PET-OMat-S (machine-learned potential) predicts that InGa3Sc2N6 [No. 146] has a Hill-averaged shear modulus GH of 62.50 GPa, an aggregate Young's modulus Y (VRH) of 163.2 GPa, a C11 of 230.7 GPa, a C12 of 90.17 GPa, a C13 of 93.83 GPa and a C33 of 245.0 GPa.